Computed values

Crystal, Space group, System, Theory, Result
Hf₃V₂Ga₆, "Pmmn, No. 59", (110) facet, DFT (r2SCAN), surface energy σ 1.8 J m⁻²
BaW₂O₆(TeO₃), "Pnma, No. 62", -, DFT (r2SCAN), calculated energy gap 3.4 eV